Calculated properties

polar orthorhombic (Pca21) HfO2 with N on 3.12% of the anion sites and H on 3.12% of the anion sites (zero external stress, Hf32O60N2H2 periodic cell, one domain, index 1 for the long axis and 3 for the polar axis, pointing along P relative to fluorite) was studied in r2SCAN meta-GGA (remark: not checked against measurements), where its C11 equals 390 GPa, its C22 equals 411 GPa, its C33 equals 416 GPa, its C23 equals 135 GPa, its C13 equals 114 GPa and its C12 equals 147 GPa.
Within DFT-LDA, polar orthorhombic (Pca21) Hf0.5Zr0.5O2 with Pr on 6.25% of the cation sites and compensating vacancies on 1.56% of the O sites (stress-free, one quasi-random Hf15Zr15Pr2O63 cell, single domain, axis 1 the long one and 3 along the polarization as counted from fluorite) (remark: not checked against measurements) is found to have a C11 of 383 GPa, a C22 of 375 GPa, a C33 of 364 GPa, a C23 of 129 GPa, a C13 of 127 GPa and a C12 of 158 GPa.
calcium-doped wurtzite ZnS (25% of cation sites) (zero stress, one Zn36Ca12S48 special quasirandom structure (SQS), single-domain) was studied in r²SCAN+rVV10 (remark: not checked against measurements), where its C11 equals 75 GPa, its C12 equals 41 GPa, its C13 equals 37 GPa, its C33 equals 83 GPa and its C44 equals 19 GPa.
ZrO2 (polar orthorhombic Pca2₁) doped with Y on 12.5% of the cation sublattice and charge-balanced by vacancies on 3.12% of O sites (one Zr28Y4O62 quasi-random supercell as a single-domain (001) film, equibiaxial strain of 0%, Voigt axes set with 1 on the long axis and 3 on the polarization vector counted from the fluorite structure) was studied in DFT-LDA (remark: not checked against measurements; a more distorted form of the stress-free polar phase is lower), where its C11 equals 332 GPa, its C22 equals 375 GPa, its C33 equals 386 GPa, its C23 equals 142 GPa, its C13 equals 132 GPa and its C12 equals 157 GPa.